Calculated properties

AlOs2Ho2 [Immm]; r2SCAN; Young's modulus: 108 GPa
NbAcO4 [I4_1/a]; r2SCAN+rVV10; Young's modulus: 89 GPa